Pd2Cu3Zn4 [C2/m]
functional: r²SCAN
bare Drude plasma energy: 7.65 eV
smallest principal Drude plasma energy ħω_p: 6.70 eV
energy of the lowest-lying plasmon: 10.51 eV
plasmonic figure of merit −ε′/ε″ at 633 nm: 2.5
solar energy absorption of an opaque layer: 23 %
visible light transmittance of a 10 nm film: 47 %